Crystal	Symmetry	Case	Theory	Remark	Result
TaBiSrBaO6	Cm, no. 8	-	LC-ωPBE+SOC	-	lowest optical phonon at the zone centre (negative if imaginary) 36.27 cm⁻¹
Ga4Ti2Lu	I4/mmm, no. 139	+3.6% uniaxial strain along [001], other dimensions held	PET-OMAD-S (machine-learned potential)	-	lowest optical phonon at the zone centre (negative if imaginary) 45.84 cm⁻¹
LaZrTaO6	P42nm	-	r2SCAN	-	lowest optical phonon at the zone centre (negative if imaginary) -41.99 cm⁻¹; mean electronic relative permittivity 4.621; long-wavelength refractive index (mean over directions) 2.150; birefringence (extraordinary less ordinary index) 0.058
BaPdInGa	R3m	-	PBEsol	-	lowest optical phonon at the zone centre (negative if imaginary) 73.70 cm⁻¹
ZrSnO4	I-4m2	+1.6% biaxial strain in the (001) plane	rigid-ion Morse (force field)	-	lowest optical phonon at the zone centre (negative if imaginary) 179.2 cm⁻¹
Rh3Ir5	P4/mmm, no. 123	-	r2SCAN	-	lowest optical phonon at the zone centre (negative if imaginary) 66.70 cm⁻¹
MoN	P63/mmc	-2.4% biaxial strain in the (11-20) plane	PBEsol	-	lowest optical phonon at the zone centre (negative if imaginary) 122.1 cm⁻¹
C15 NbCo2	Fd-3m	+3% uniaxial strain along [111], other dimensions held	PBEsol	-	lowest optical phonon at the zone centre (negative if imaginary) -82.20 cm⁻¹
Sc2MgSiO6	R-3, no. 148	-	PET-OMat-S (machine-learned potential)	-	lowest optical phonon at the zone centre (negative if imaginary) 209.1 cm⁻¹; mean lattice thermal conductivity at 300 K 9.356 W/(m K); lattice thermal conductivity across the c axis at 300 K 9.667 W/(m K); lattice thermal conductivity along the c axis at 300 K 8.735 W/(m K); mean lattice thermal conductivity at 300 K with a single isotope of each element 9.395 W/(m K)
In4Se3S	R3m	+1% uniaxial strain along [11-20], other dimensions held	r2SCAN+D3(BJ)	-	lowest optical phonon at the zone centre (negative if imaginary) 17.98 cm⁻¹
BaHfP2O8	C2/m	+1.5% uniaxial strain along [001], other dimensions held	PBEsol	-	lowest optical phonon at the zone centre (negative if imaginary) 22.90 cm⁻¹; mean electronic relative permittivity 3.015; long-wavelength refractive index (mean over directions) 1.736
Cd4HgS5	I-4m2	-	Stillinger-Weber (force field)	-	lowest optical phonon at the zone centre (negative if imaginary) 58.13 cm⁻¹
SnGe5	P3m1	at 3 GPa	LDA	-	lowest optical phonon at the zone centre (negative if imaginary) 46.42 cm⁻¹
CoFe2Ge	P4/mmm, no. 123	+0.5% biaxial strain in the (100) plane	PET-OMat-S (machine-learned potential)	-	lowest optical phonon at the zone centre (negative if imaginary) 146.8 cm⁻¹
GaCuMg4	I422, no. 97	+1.5% biaxial strain in the (100) plane	PBEsol	-	lowest optical phonon at the zone centre (negative if imaginary) 110.2 cm⁻¹
CdCaK2Sb2	P-4m2, no. 115	+2.4% uniaxial strain along [100], other dimensions held	HSE06	-	lowest optical phonon at the zone centre (negative if imaginary) 69.64 cm⁻¹
MnAu5	P-62m	-	PET-OMat-S (machine-learned potential)	-	lowest optical phonon at the zone centre (negative if imaginary) 48.51 cm⁻¹
AlHfC2	P4/mmm, no. 123	+2.4% uniaxial strain along [001]	PBEsol	-	lowest optical phonon at the zone centre (negative if imaginary) 90.32 cm⁻¹
Zn4Cd2MgO7	Cm, no. 8	+1% biaxial strain in the (001) plane, other dimensions held	PBEsol	-	lowest optical phonon at the zone centre (negative if imaginary) 35.18 cm⁻¹
InRh2Ru	Fm-3m, no. 225	-	r2SCAN	-	lowest optical phonon at the zone centre (negative if imaginary) 142.1 cm⁻¹
OsYNaH6	F-43m, no. 216	at 4 GPa	PBEsol	-	lowest optical phonon at the zone centre (negative if imaginary) 174.0 cm⁻¹; mean electronic relative permittivity 5.520; long-wavelength refractive index (mean over directions) 2.349; birefringence (extraordinary less ordinary index) 0.000
Ba2IrZnO6	Fm-3m	+2% biaxial strain in the (001) plane	r2SCAN	not the ground state	lowest optical phonon at the zone centre (negative if imaginary) 95.87 cm⁻¹
PdZr2Sb3	P-4m2, no. 115	+1.5% biaxial strain in the (001) plane	PET-OMat-S (machine-learned potential)	-	lowest optical phonon at the zone centre (negative if imaginary) 66.77 cm⁻¹
Bi2SnTe4	R-3m, no. 166	-	r2SCAN+rVV10	-	lowest optical phonon at the zone centre (negative if imaginary) 28.50 cm⁻¹